LDA run on VWFe2 [P4/mmm], (110) surface, 3.9 Å film finished: near-Fermi-level density of states (DOS, window half-width ≈ 0.2 eV) = 1.117 states/eV per atom, electron spin polarization in an energy window around E_F = -16.86 %, max. atomic spin moment m_s = 0.718 μB
r2SCAN run on Sr2In3 [Fdd2], neutral In vacancy (10-fold site), 30-atom cell finished: mean outward NN displacement Δr around the defect = 0.012 Å, largest displacement magnitude among host-lattice atoms = 0.138 Å
r2SCAN run on tavorite LiFeSO4F [P-1] finished: cell length a = 5.155 Å, lattice parameter b = 5.482 Å, c-axis lattice parameter = 7.211 Å
HISS run on PdAu3Al(110) slab [C2/m, No. 12], 11.4-Å-thick slab finished: computed E_g = 0.00 eV
r2SCAN+D3(BJ)-ATM run on CaPS3, neutral P monovacancy (VP) in a sheet, vs. pure elements, 40 atoms/cell finished: formation energy = 4.35 eV
N12 run on In8PAs7 [Cm, No. 8], Se dopant on an As site (SeAs) (site 4 of 7), 1-in-21 replacement (remark: doubtful: it includes the strain energy of another functional's geometry) finished: energy of substitution = -0.14 eV
PBEsol run on Nb2V3Fe [P63/mmc], (10-10) surface, 12.9 Å film finished: workfunction = 4.27 eV
HISS run on Mg2V3O8 [C2/m], (100) surface, 4.9 Å film finished: net magnetic moment μ = 0.23 μB/atom
HSE06 run on TiCrN2 [P-3m1, No. 164], In dopant on a Cr site (InCr) (site 2 of 2), 1-in-12 replacement (remark: not the ground state) finished: near-Fermi-level density of states (DOS, window half-width ≈ 0.4 eV) = 0.179 states/eV per atom, electron spin polarization in an energy window around E_F = -19.99 %, net spin magnetic moment per cell = 28.92 μB, max. atomic spin moment m_s = 2.679 μB
PBEsol run on Pt2Cu [P3m1, No. 156], neutral Pt-on-Cu antisite (PtCu) (next to 3 Cu and 9 Pt), Pt-rich case, periodic cell with 36 atoms finished: formation energy = -0.08 eV
r2SCAN run on Sc3GaO6 [R-3, No. 148], Hf dopant on a Sc site (HfSc), 1-in-12 replacement finished: cell length a = 8.786 Å, c-axis lattice parameter = 10.28 Å, mean distance between the dopant and its 6 nearest neighbours = 2.098 Å, atomic volume change ΔΩ/Ω_0 = 0.828 %
r2SCAN run on CeZn2Al2 [I4/mmm], (100) surface, 4.2 Å film (remark: doubtful) finished: surface energy γ = 1.28 J m-2
PBEsol run on Mg5ZnGa4(110) slab [P4/mmm, No. 123], 7.0-Å-thick slab (remark: doubtful) finished: near-Fermi-level density of states (DOS, window half-width ≈ 0.2 eV) = 0.402 states/eV per atom
HSE06 run on Pt2In3 [P-3m1, No. 164], Li dopant on an In site (LiIn) (11-fold site), 1-in-18 replacement (remark: doubtful) finished: energy of substitution = -0.15 eV
PBEsol run on FeCoPd2 [I4/mmm], (100) surface, 3.7 Å film finished: computed E_g = 0.00 eV
r2SCAN run on Mg2Pb2SnS5(11-20) slab [R-3m, No. 166], 3.9-Å-thick slab (remark: doubtful: it includes the strain energy of another functional's geometry) finished: surface energy γ = 0.18 J m-2
TM run on SrCaMg8Ge6 [I4/mmm, No. 139] (remark: doubtful: the cell isn't fully relaxed) finished: enthalpy of formation = -0.38 eV/atom
M06-HF run on chalcopyrite CuGaTe2 [I-42d] finished: median optical transition energy = 10.23 eV
vdW-DF-cx run on Ba3Sr3Ca(0001) slab [P63/m, No. 176], 3.4-Å-thick slab (remark: doubtful: it includes the strain energy of another functional's geometry) finished: surface energy γ = 0.55 J m-2
r2SCAN run on InGaAl2O6 [R3m, No. 160], Zn dopant on a Ga site (ZnGa), 1-in-4 replacement finished: cell length a = 3.159 Å, c-axis lattice parameter = 35.91 Å, mean distance between the dopant and its 5 nearest neighbours = 1.951 Å, atomic volume change ΔΩ/Ω_0 = 0.520 %
HSE06 run on Pd4Au [Immm], (001) surface, 13.9 Å film finished: computed E_g = 0.00 eV
r2SCAN+SOC run on BaPd2Au(10-10) slab [R-3m, No. 166], 8.0-Å-thick slab finished: workfunction = 3.63 eV
r2SCAN run on Rb2VCl3F(100) slab [Immm, No. 71], 6.3-Å-thick slab (remark: not the ground state) finished: net magnetic moment μ = 0.43 μB/atom
r2SCAN run on RbAu2PSe4 [I222], (001) surface, 13.1 Å film finished: surface energy γ = 0.15 J m-2
r2SCAN+D3(BJ)-ATM run on Ta4Ru3Al(110) slab [P4/mmm, No. 123], 4.2-Å-thick slab finished: computed E_g = 0.00 eV
HSE06 run on Sr2RuH6 [Fm-3m], (110) surface, 8.0 Å film finished: surface energy γ = 0.76 J m-2
vdW-DF3-opt1 run on YNbN2(010) slab [Pnma, No. 62], 4.9-Å-thick slab finished: computed E_g = 0.00 eV
PBEsol run on Mg3Rh2Zn4 [C2/m], (100) surface, 4.2 Å film finished: near-Fermi-level density of states (DOS, window half-width ≈ 0.2 eV) = 0.542 states/eV per atom
HSE06 run on MgLa2GeO6 [R-3, No. 148], Eu dopant on a La site (EuLa), 1-in-6 replacement (remark: doubtful: it includes the strain energy of another functional's geometry) finished: energy of substitution = 1.93 eV
SevenNet-0 (machine-learned potential) run on TaFeGe [P-62m], (10-10) surface, 21.4 Å film finished: surface energy γ = 2.22 J m-2
PBEsol run on Ni4AlGe [Pmc21, No. 26], neutral Ni monovacancy (VNi) (next to 3 Al, 2 Ge and 8 Ni), calculated in a cell of 24 atoms finished: near-Fermi-level density of states (DOS, window half-width ≈ 0.4 eV) = 0.535 states/eV per atom
PET-OMat-S (machine-learned potential) run on TiNb3B4 [Pmm2, No. 25], C dopant on a B site (CB) (site 4 of 4), 1-in-16 replacement finished: energy of substitution = 1.06 eV